Simulation summary

Compound  System  Functional  Remark  d_min(N_ads-Mo_surf) [Å]
adsorbed atomic nitrogen on the pristine β-Mo₂N(001) surface  areal density of adsorbates: 0.69 nm⁻²  r2SCAN+rVV10  the surface is metastable, as it has a lower form  2.11
HNMe2 adsorbed on Mo(110), with half a layer of O in threefold hollows (2×1)  undissociated, 0.89 molecules/nm²  rev-vdW-DF2  -  2.38